First-principles data

aqueous cleavage of the Si-O bond of Si(CH3)-O at a corner of the cage Si4O6, whose other corners bear H (a cluster model of a low-k organosilicate) by HF, 3 further explicit waters, etchant at 1 mol/L, associative path by r2SCAN-D4/SMD//B3LYP-D4 (remark: this method missed its lab check) → Gibbs energy of activation at 25 °C taken as the largest increase from the reactants or any preceding minimum 54.7 kJ/mol, log10(k$_{Eyring}$/s⁻¹) per bond at 25 °C with 1 mol/L etchant 3.2
HO$_{2}$⁻ oxidation of the germanium–hydrogen bond of Ge(GeH$_{3}$)$_{2}$F-H, a cluster representing germanium, in aqueous medium, 3 further explicit waters, etchant at 1 mol/L, multistep oxidation by PBE0-D3(BJ)/SMD//B3LYP-D4 (remark: this method missed its lab check; ωB97M-V's barriers for Ge and SiGe are far above those from measured etch rates) → Gibbs energy of activation at 25 °C taken as the largest increase from the reactants or any preceding minimum 96.5 kJ/mol, log10(k$_{Eyring}$/s⁻¹) per bond at 25 °C with 1 mol/L etchant -4.1
cleavage of the Si–H bond in the Si(OSiH$_{3}$)$_{3}$–H cluster model of native silicon oxide by HF$_{2}$⁻ in aqueous solution, 3 further explicit waters, etchant at 1 mol/L, associative path by ωB97M-V/SMD//B3LYP-D4 (remark: this method missed its lab check) → Gibbs energy of activation at 25 °C taken as the largest increase from the reactants or any preceding minimum 78.2 kJ/mol, log10(k$_{Eyring}$/s⁻¹) per bond at 25 °C with 1 mol/L etchant -0.9, log k$_{2}$ (Eyring, per bond, k$_{2}$ in M⁻¹ s⁻¹, 25 °C, infinite dilution) -0.9
the aqueous cleavage of the In-N bond of [In(OH)3-NH2]⁻ (a cluster model of InN in an alkali) by water, 3 further explicit waters, in pure water, hydrolysis by ωB97M-V/SMD//B3LYP-D4 (remark: this method missed its lab check; the metal has fewer neighbors than in many solids, so may react far more easily than its film; the metal may hold too few waters; ωB97M-V's barriers on metals are below measured ones) → Gibbs energy of activation at 25 °C taken as the largest increase from the reactants or any preceding minimum 28.7 kJ/mol, base-10 logarithm of the per-bond Eyring rate (s⁻¹) in neat water at 25 °C 7.8